Computed values

V(In) in c-In₂O₃ (on In bonded to 6 O at 2.19 Å on average, magnetization 0 μB per cell at charge -1 and 1 μB per cell at charge -2, not the lowest-energy form at charge -1) was studied in DD-r²SCAN (remark: one charge is never the lowest (negative U); a lower electronic state was found; such values missed their lab check), where its E_em^vert (e⁻ capture, initial q = -1) equals 2.69 eV.

One H2 molecule in amorphous Ta2O5 (at one cell's bottleneck, in a ring of 5 Ta and 5 O atoms, centred 1.48 Å from the nearest atom of the undisturbed glass, closest contact H to O 2.12 Å) was studied in r²SCAN+rVV10 (remark: a learned potential made the glass), where its diffusion jump length λ equals 3.8 Å, its maximum net displacement of a glass atom in the jump over the barrier equals 0.3 Å, its single-jump E_a from the less stable side (coarser settings) equals 0.40 eV and its E_m of that single hop from its lower-energy site (coarser settings) equals 0.74 eV.

the Al(110) surface carrying 8.9 adsorbed hydrogen atoms per nm², with no termination before adsorption (0.90 nm² slab cell) was studied in r²SCAN+rVV10 (remark: a rebuilt layer, which a real surface needn't reach; from a provisional projection), where its initial mean ICOHP of intact Al–Al backbonds, surface Al later bonded to 1 added H equals -1.98 eV and its mean ICOHP of the intact Al–Al back bonds after modification, for surface Al bonded to 1 added H equals -1.86 eV.

RhF₆ on Al/Rh-terminated RhAl(110) was studied in rev-vdW-DF2 (remark: this method missed its lab check on binding energies; some starts fell apart, so it may be short-lived), where its G_ads (harmonic), 10 Pa, 200 °C equals -4.24 eV, its G_ads (harmonic), 10 Pa, 300 °C equals -4.01 eV and its G_ads (harmonic), 10 Pa, 400 °C equals -3.78 eV.

HF* on C-precovered Mo(110), 11.6 C nm⁻² (slab cell with a surface area of 1.12 nm²) was studied in rev-vdW-DF2 (remark: this method missed its lab check on clean surfaces; the surface itself rearranges; the layer rearranges into a lower form than its reference; an adsorbed state may be short-lived; the search may have missed a lower arrangement of the layer; may include a further rebuilding of the surface), where its adsorption energy E_ads (negative = bound) equals -0.55 eV and its coverage-induced change in adsorption energy from the clean surface (positive if weaker) equals -0.23 eV.

the product complex of the gas-phase reaction HfCpCl3 + Si(NH2)4 → Hf(NH2)CpCl2 + SiCl(NH2)3 (singlet; second reactant: a molecular model of an amino group; surface modeled: silicon nitride) was studied in ωB97X-D3(BJ), where its scissile Hf–Cl bond distance equals 4.39 Å, its Mayer bond order of the reaction's scissile Hf–Cl bond equals 0.00, its scissile Si–N bond distance equals 1.87 Å, its Mayer bond order of the reaction's scissile Si–N bond equals 0.91, its hafnium–nitrogen distance for the bond that the reaction forms equals 2.32 Å and its Hf–N Mayer BO (bond made in the reaction) equals 0.52.

Within r²SCAN with semicore states, the 24 Zn atoms in non-crystalline InGaZnO₄ formed by cooling at 270 kelvin per picosecond (quenched structure 3, no defects) (remark: such values missed their lab check; a learned potential made the glass) is found to have a ⁶⁷Zn C_Q magnitude averaged over all sites of 23.6 MHz, a mean absolute ⁶⁷Zn C_Q of the 18 ZnO4 sites of 22.1 MHz and a mean absolute ⁶⁷Zn C_Q of the 5 ZnO5 sites of 23.7 MHz.

Within ωB97X-D3(BJ), the transition state of the gas-phase abstraction RhCl(PF3)2 + SiH3 → Rh(PF3)2 + SiH3Cl (doublet path) is found to have a breaking Rh–Cl bond length of 2.38 Å, a Rh-Cl Mayer bond order (breaking bond) of 0.54, a r_Si–Cl (forming bond) of 2.25 Å and a Mayer bond order of the developing silicon–chlorine bond of 0.72.